Computed values

Formula, Symmetry, Functional, Calculated band gap [eV]
Ru7In3, C2/m, HSE06, 0.00